{"compound": "scandium iridium boride ScIr3B4", "space_group": "#176", "system": "r2SCAN-optimized geometry", "method": "HSE06 + Boltzmann transport with a constant mean free path", "remark": "the same calculation in r2SCAN missed its lab check", "295 K ordinary Hall coeff. (low field, B along a, − for electrons, + for holes) [×10⁻¹⁰ m³/C]": 38.3, "normal Hall coefficient at 295 K in a weak magnetic field parallel to c (negative for n-type conduction) [×10⁻¹⁰ m³/C]": 18.1, "orientation-averaged normal Hall coefficient at 295 K (low field, negative for n-type conduction) [×10⁻¹⁰ m³/C]": 31.6}
{"compound": "cleavage of the Si–N bond of the silicon nitride cluster model Si(NHSiH3)3-NH2 by HF in aqueous solution", "system": "3 additional explicit water molecules, 1 M etchant, associative mechanism", "method": "LC-ωPBE-D3(BJ)/SMD//B3LYP-D4", "remark": "this method missed its lab check; ωB97M-V's Si-N barriers are far below those from measured etch rates", "activation free energy at 25 °C (largest rise from the reactants or any earlier minimum) [kJ/mol]": 25.9, "log10 of the reaction rate per bond in 1/s from the Eyring equation at 25 °C with 1 M etchant": 8.2}
{"compound": "surface reaction HN(CH3)2_ads → CH3NHCH2_ads + H_ads on single-crystal Co(0001)", "method": "RPBE//rev-vdW-DF2", "activation energy from the adsorbed reactant [eV]": 1.09, "energy of the activated complex relative to the reactant in the gas phase [eV]": 0.87}
{"compound": "bare Au(111)", "system": "ordered monolayer of the phosphonic acid C10H6F17O3P (R-PO(OH)2 → RPO3H* + ½ H2, R = 1H,1H,2H,2H-perfluorodecyl)", "method": "r2SCAN+rVV10 on rev-vdW-DF2 geometries", "remark": "this kind of calculation missed its lab check; without the herringbone reconstruction", "most stable coverage by energy per molecule (among 2.29, 2.75 and 3.43) [molecules/nm²]": 3.43}
{"compound": "isolated neutral Ca–Pb atom pair", "system": "lowest electronic state found, relative to the separated-atom limit", "method": "scalar-relativistic MP2", "remark": "not checked against measurements; lacks spin-orbit coupling, which matters here", "energy relative to the separated atoms at R = 1 Å [eV]": 193.7, "energy relative to the separated atoms at R = 1.1 Å [eV]": 130.9, "energy relative to the separated atoms at R = 1.2 Å [eV]": 89.81, "energy relative to the separated atoms at R = 1.3 Å [eV]": 62.11, "energy relative to the separated atoms at R = 1.4 Å [eV]": 43.16, "energy relative to the separated atoms at R = 1.5 Å [eV]": 30.10}
{"compound": "TiCl4 on AlN(10-10) with each top-layer Al capped by one F and each top-layer N by one H", "system": "non-dissociative adsorption, θ = 1.08 nm⁻²", "method": "r2SCAN+rVV10", "E_def(surface) [eV]": 0.16, "ΔE_def of the adsorbate [eV]": 0.93, "E_int between the deformed adsorbate and surface [eV]": -1.96, "nonlocal vdW term of the adsorption energy [eV]": -0.44, "ΔZPVE upon adsorption [eV]": 0.02, "harmonic wavenumber of the highest-frequency adsorbate mode [cm⁻¹]": 464}
{"compound": "Be/Sn co-substituted GaN in the layered hexagonal phase, kept flat, with cation-site fractions of 16.7% and 16.7%, respectively", "system": "fully relaxed Ga32Be8Sn8N48 supercell, one special quasi-random structure", "method": "r2SCAN+rVV10", "unit-cell volume per cation site [Å³]": 22.59, "ratio of the c to the a lattice parameter": 1.492}
{"compound": "hydroxylated monoclinic HfO2 (001) facet with 7.6 μ-OH groups per nm²", "system": "surface O atom (bonded to 2 Hf, and to Hf of the adsorbate; 0.1 Å below the adsorbate-free surface's top heavy atom; O-Hf 2.14 to 2.15 Å, O-adsorbate Hf 1.98 Å) beside the adsorbed product of the step O-H* + O-Hf(NEtMe)3* → (O)2Hf(NEtMe)2* + HNEtMe (earlier: Hf(NEtMe)4 binds at O-H and loses NEtMe as HNEtMe), surface coverage 0.95 nm⁻²", "method": "r2SCAN ΔSCF on r2SCAN+rVV10 geometries", "remark": "its lab check passed, but had no case like this; the product may have lower forms", "O 1s binding energy (referenced to the vacuum level of the adsorbate-free surface, calibrated to one measured line) [eV]": 535.89, "EB(O 1s) − EB(substrate O 1s) [eV]": 0.59, "initial-state component of the O 1s binding energy shift with respect to the substrate line [eV]": 0.46, "final-state contribution to the O 1s core-level shift relative to the substrate peak [eV]": 0.13}
{"compound": "initially unpassivated copper (110) surface with hydrogen adsorbed to an areal density of 16.7 atoms/nm²", "system": "removal of one surface atom as Cu(g), lateral cell area of 0.72 nm²", "method": "RPBE//r2SCAN+rVV10", "remark": "not checked against measurements; a rebuilt layer, which a real surface needn't reach; an upper bound", "E_rem, lowest value among the sites found, any ligands sourced from the surface [eV]": 3.17}
{"compound": "an isolated pair of neutral Ge and Zr atoms", "system": "lowest electronic state found, relative to the separate atoms", "method": "scalar-relativistic LDA", "remark": "not checked against measurements", "energy relative to the separated atoms at R = 0.7 Å [eV]": 604.8, "energy relative to the separated atoms at R = 0.8 Å [eV]": 360.9, "energy relative to the separated atoms at R = 0.9 Å [eV]": 226.5, "energy relative to the separated atoms at R = 1 Å [eV]": 145.7, "energy relative to the separated atoms at R = 1.1 Å [eV]": 94.32, "energy relative to the separated atoms at R = 1.2 Å [eV]": 60.90}
{"compound": "low quartz (silicon(IV) oxide)", "system": "B_Si, spin-polarized, total moment 2 μB at charge state +1 and 1 μB at charge state 0, not the lowest-energy structure but a metastable one at charge state 0", "method": "HSE06 hybrid DFT", "remark": "the same atoms are lower as another defect; from an extrapolated curve; such values missed their lab check", "Franck–Condon energy EFC in final charge state +1, from the ground-state geometry of initial charge state 0 [eV]": 0.96, "dimensionless Huang–Rhys coupling constant S for the defect relaxing in charge state +1 from its charge 0 geometry": 25}
{"compound": "extra H atom at an interstitial site near the amorphous HfO2/amorphous In3GaZn2O8 interface", "system": "distance to interface 2 = 2.9 Å, in a-HfO2, CN(O) = 1 at q = +1, CN(Hf) = 2 and CN(Zn) = 1 at q = -1", "method": "r2SCAN meta-GGA", "remark": "one site in one model; one charge is only metastable; its depth differs with its charge; the same calculation in HSE06 missed its lab check", "thermodynamic charge-state transition energy (+1/-1) measured from the valence band top of amorphous In3GaZn2O8 [eV]": 2.56}
{"compound": "nickel adatom layer on the silicon-terminated NiSi2(111) surface", "system": "simulation cell of 1.15 nm² in the surface plane", "method": "RPBE//rev-vdW-DF2", "remark": "not checked against measurements", "ΔEf per adsorbate at 0.9 nm^-2 vs. Ni(s), mean [eV]": -0.40, "ΔEf per adsorbate at 2.6 nm^-2 vs. Ni(s), mean [eV]": -0.42}
{"compound": "gaseous Ga(GeH3)Cl2", "system": "name: dichloro(germyl)gallium", "method": "binary-encounter-Bethe (BEB) theory on Hartree-Fock orbitals with an ωB97M-V threshold", "remark": "not checked against measurements", "⟨σ_ion v⟩ for Maxwellian electrons at kT_e = 2 eV [m³/s]": 2.4e-16, "⟨σ_ion v⟩ for Maxwellian electrons at kT_e = 3 eV [m³/s]": 2.4e-15, "⟨σ_ion v⟩ for Maxwellian electrons at kT_e = 5 eV [m³/s]": 1.7e-14, "⟨σ_ion v⟩ for Maxwellian electrons at kT_e = 10 eV [m³/s]": 9.4e-14}
{"compound": "Si(001)-(2×1)-H surface with the in-plane lattice strained −1.5% from its unstrained value", "system": "reaction Ge (second layer) + Si (top layer) → Ge (top layer) + Si (second layer) (direct exchange between the top two layers; the two bonded atoms swap places directly, with no adatom or vacancy to help), 2.29 nm² slab cell", "method": "RPBE//r2SCAN+rVV10", "remark": "not checked against measurements; a spin crossing wasn't calculated; a structure isn't fully relaxed; its electronic state is in doubt", "energy barrier [eV]": 3.18, "barrier for the reverse reaction [eV]": 3.11}
{"compound": "the reaction SiI3N(C(CH3)(NCH(CH3)2))(CH(CH3)2)* → iPr-amd* + SiI3* on Si-terminated CoSi2(111)", "system": "iPr-amd: N,N'-diisopropylacetamidinate", "method": "harmonic transition-state theory on r2SCAN+rVV10//rev-vdW-DF2", "remark": "the same calculation in rev-vdW-DF2 missed its lab check on barriers; a lower, chelated state may have been missed", "log10 of the forward rate coefficient in s⁻¹ at 200 °C": -11.2, "log10 of the forward rate coefficient in s⁻¹ at 300 °C": -7.1, "log10 of the forward rate coefficient in s⁻¹ at 400 °C": -4.2}
{"compound": "amorphous Al2O3 with 7.2 OH per 100 Å² of surface", "system": "reaction O-H* + MoOCl4 → O-MoOCl3* + HCl at a full inhibitor layer of ethanol (bound by EtOH + OH* → C2H5O* + H2O; 5.4 per nm²), lateral cell area: 1.11 nm²", "method": "HSE06-D3(BJ)//r2SCAN+rVV10", "remark": "not checked against measurements; one patch of a glass that a learned potential made; the slab has a lower form", "energy of the adsorbed products relative to the separated reactants [eV]": -0.82}
{"compound": "decomposition of adsorbed Mo(CO)(NO) to adsorbed Mo(CO) and adsorbed NO on the Mo(111) surface", "method": "harmonic transition-state theory on r2SCAN+rVV10//rev-vdW-DF2", "remark": "the same calculation in rev-vdW-DF2 missed its lab check on barriers; only an estimate, as no saddle converged", "log10 of the forward rate coefficient in s⁻¹ at 200 °C": 6.5, "log10 of the forward rate coefficient in s⁻¹ at 300 °C": 7.7, "log10 of the forward rate coefficient in s⁻¹ at 400 °C": 8.5, "log10 of the site-normalized backward rate constant in s⁻¹ at unit coverages, 300 °C": 9.5}
{"compound": "anatase-phase TiO2 in which 1 La and 1 P replace Ti atoms in a cell of 8 formula units", "system": "lowest-energy configuration found, zero stress, space group P1, axes of the ideal anatase cell with a ≤ b", "method": "DFT (PBEsol)", "remark": "not checked against measurements; the anatase cell is probably only metastable; the anatase cell is partly reconstructed", "a [Å]": 3.838, "lattice parameter b [Å]": 3.903, "lattice parameter c [Å]": 10.419, "V_cell/Z [Å³]": 38.80, "largest absolute difference between a cell angle and 90° [°]": 4.6}
{"compound": "an isolated pair of neutral Nb and Re atoms", "system": "lowest electronic state found, relative to the separate atoms", "method": "scalar-relativistic PBE0", "remark": "not checked against measurements", "energy relative to the separated atoms at R = 0.35 Å [eV]": 10305.5, "energy relative to the separated atoms at R = 0.4 Å [eV]": 7070.1, "energy relative to the separated atoms at R = 0.45 Å [eV]": 4949.8, "energy relative to the separated atoms at R = 0.5 Å [eV]": 3486.9, "energy relative to the separated atoms at R = 0.6 Å [eV]": 1847.2, "energy relative to the separated atoms at R = 0.7 Å [eV]": 1055.4}
{"compound": "wurtzite GaN", "space_group": "P63mc", "system": "Cl on N's site, charge +2, C3v symmetry", "method": "r2SCAN meta-GGA", "average distance between the defect Cl and its 4 neighbouring Ga atoms in a supercell of 72 lattice sites sampled at a single k-point [Å]": 2.364, "total spin magnetic moment [Bohr magnetons]": 0}
{"compound": "3C-SiC (F-43m) with Te on 1.56% of the Si sites (7.6×10²⁰ cm⁻³)", "system": "periodic array of neutral dopants, at the undoped r2SCAN lattice, no spin-orbit coupling", "method": "TASK on r2SCAN geometries", "remark": "not checked against measurements", "free electrons per dopant": 2}
{"compound": "rock salt AlN with Mg on 16.7% of the cation sites and V on 8.33% of the cation sites", "system": "stress-free, one quasi-random Al36Mg8V4N48 cell", "method": "DFT (PBEsol)", "remark": "not checked against measurements", "lattice constant a [Å]": 4.101}
{"compound": "loss of Cl⁺ from gas-phase RhCl4⁺ leaving neutral RhCl3", "method": "ωB97M-V//ωB97X-D3(BJ)", "remark": "not checked against measurements; a ground state's spin is unsure", "fragmentation energy at 0 K [eV]": 4.76}
{"compound": "Ge–H bond-breaking reaction of SiGe with HF in aqueous media (cluster model: GeH(SiH3)(OH)–H)", "system": "3 additional explicit water molecules, 1 M etchant, associative mechanism", "method": "PBE0-D3(BJ)/SMD//B3LYP-D4", "remark": "this method missed its lab check; ωB97M-V's barriers for Ge and SiGe are far above those from measured etch rates", "activation free energy at 25 °C (largest rise from the reactants or any earlier minimum) [kJ/mol]": 118.5, "log10 of the reaction rate per bond in 1/s from the Eyring equation at 25 °C with 1 M etchant": -8.0}
{"compound": "the gas-phase reaction FeI → Fe + I", "method": "ωB97M-V//PBE0-D3(BJ)", "remark": "unsure, as CCSD(T) disagrees; a ground state's spin is unsure", "BDE_298 [kJ/mol]": 210.7, "reaction Gibbs energy, ΔrG, at T = 298 K and p = 1 bar [kJ/mol]": 183, "reaction Gibbs energy, ΔrG, at T = 500 K and p = 1 bar [kJ/mol]": 164, "reaction Gibbs energy, ΔrG, at T = 700 K and p = 1 bar [kJ/mol]": 144}
{"compound": "clean monoclinic ZrO2(-111) slab", "system": "C atom (in C2H3O2; bonded to 3 H and C) of reacted acetic acid (split into C2H3O2 (on Zr) and H (on O)), surface coverage 0.75 nm⁻²", "method": "r2SCAN ΔSCF on r2SCAN+rVV10 geometries", "remark": "not checked against measurements; other products may be lower", "C 1s binding energy shift relative to C bonded to 3 H and C in gas-phase AcOH [eV]": -0.87, "C 1s BE shift due to initial-state effects (ref. C bound to 3 H and C in AcOH vapour) [eV]": 0.30, "final-state contribution to the C 1s core-level shift relative to C bonded to 3 H and C in gas-phase AcOH [eV]": -1.17}
{"compound": "solid Al2(C5H12N2)(Me)4", "system": "2 formula units per primitive cell of the P2/c molecular crystal", "method": "rev-vdW-DF2", "remark": "this method missed its lab check on differences between like compounds; melting and decomposition are ignored; this method overstates metal-organics' vapor pressures, on average over tenfold; this functional's sublimation energies depend on the pseudopotentials", "base-10 logarithm of the vapor pressure in Pa at 25 °C": -1.9, "base-10 logarithm of the vapor pressure in Pa at 50 °C": -0.5, "base-10 logarithm of the vapor pressure in Pa at 100 °C": 1.7, "base-10 logarithm of the vapor pressure in Pa at 150 °C": 3.4, "T_subl at p_sat = 1 Torr [K]": 383}
{"compound": "reaction Co(CO)2(NO)(g) → Co(CO)(NO)(g) + CO(g)", "method": "r2SCAN-D4//ωB97X-D3(BJ)", "remark": "not checked against measurements", "bond dissociation energy at 0 K [eV]": 1.88}
{"compound": "binding of the C6H4N3⁻ anion to [Co(H2O)6]²⁺ yielding [Co(C6H4N3)(H2O)5]⁺ + H2O in water", "system": "ligand, in any protonation state: benzotriazole", "method": "ωB97M-V/SMD//B3LYP-D4 with no outer waters", "remark": "this method missed its lab check; the method's mean absolute error on like measurements is 8.1 log units", "log K for binding at 25 °C": 7.0, "standard free energy of reaction (ΔG°_r, 25 °C) [kJ/mol]": -40.1}
{"compound": "OsAl", "space_group": "Pm-3m", "system": "antisite disorder, long-range order parameter 0.00, where 1 is ordered and 0 random, atoms at rest, averaged over directions", "method": "PBEsol + Kubo-Greenwood", "remark": "not checked against measurements; run without spin, though such a defect may be magnetic; the lattice partly rebuilt itself on relaxing; a cell changed shape, which a film might not allow", "residual resistivity ρ0 [uOhm cm]": 193}
{"compound": "gas-phase dissociation GeH2(iBu) → GeH(iBu) + H", "method": "B2GP-PLYP-D3(BJ)//ωB97X-D3(BJ)", "remark": "not checked against measurements", "bond dissociation energy at 0 K [eV]": 2.34}